Simulation summary

| Compound | Symmetry | System | Functional | Remark | Result |
|---|---|---|---|---|---|
| In2NP | Cm | neutral In vacancy (site 1 of 6), 36-atom cell, from the pure elements | mBEEF | doubtful: it includes the strain energy of another functional's geometry | E_form 3.75 eV |
| Sn2Si5CGe6 | P1 | neutral Cu interstitial, 28-atom cell, from the pure elements | vdW-DF2 | doubtful: it includes the strain energy of another functional's geometry | E_form 1.02 eV |
| CaCs₂Cl₂I₂ | No. 139 | (100) surface, 5.4 Å film | DFT-HSE06 | - | mean NN distance 3.046 Å; vertical distance between the film's topmost and bottommost nuclei 2.999 Å; shortest interatomic contact 2.634 Å |
| Rh3Al4 | R-3m | (0001) surface, 6.7 Å film | DFT-HSE06 | - | density of electronic states g(E) within roughly 0.2 eV on either side of the Fermi level 0.411 states/eV per atom |